We ran TASK on a C vacancy near the interface of SiO2 on the polar faces of 4H-SiC (model 3) (3.8 Å into the 4H-SiC from interface 1, the Si face, (0001), of 4H-SiC against SiO2, at a site bonded to 4 Si) (remark: one site in one model; the same calculation in HSE06 missed its lab check) and found that its defect level (+2/+1) above EV of 4H-SiC is 0.99 eV, its defect level (+1/0) above EV of 4H-SiC is 1.16 eV, its defect level (0/-1) above EV of 4H-SiC is 2.42 eV and its defect level (-1/-2) above EV of 4H-SiC is 2.35 eV.